PBEsol run on Co3 Ge1 Ir1 Si3 in R3, rhombohedral finished: bulk modulus K = 233 GPa
HSE06 run on Cu2 S4 Si1 Sr1 in I-42m, tetragonal finished: bulk modulus K = 59 GPa
PET-OMAD-S (machine-learned potential) run on antiperovskite Ca3SnO finished: bulk modulus K = 59 GPa
PET-OMAD-S (machine-learned potential) run on Ag1 Al2 Cu1 S4 in I-4, tetragonal finished: bulk modulus K = 80 GPa
HSE06 run on Cu1 Nb1 Ru2 in P4/mmm, tetragonal finished: bulk modulus K = 258 GPa
PBEsol run on Mo3 N5 Ta2 in P-6m2, hexagonal finished: bulk modulus K = 367 GPa
PBEsol+D3 run on I1 O6 Sr1 Tl1 in P312, trigonal finished: bulk modulus K = 80 GPa
PET-OMat-S (machine-learned potential) run on Al3 Ta1 W2 in Cmmm, orthorhombic finished: bulk modulus K = 180 GPa
PBEsol run on Ag2 Cd1 Cl6 Ge1 in R3, rhombohedral finished: bulk modulus K = 49 GPa
PET-OMAD-S (machine-learned potential) run on Al3 Bi1 P1 Sb1 in P3m1, trigonal finished: bulk modulus K = 55 GPa
SevenNet-l3i5 (machine-learned potential) run on Ga3 Pt2 Sr1 in P6/mmm, hexagonal finished: bulk modulus K = 87 GPa
HSE06 run on Sr2Ag8ZnHg in P-6m2 finished: bulk modulus K = 58 GPa